Computed values

We ran DFT (r2SCAN) on Y₄HfN₅ (C2/m) and found that its energy released on reaction with solid Cu is 0.00 eV per Cu atom and its weight gain in the first step of copper uptake is 0.0 %.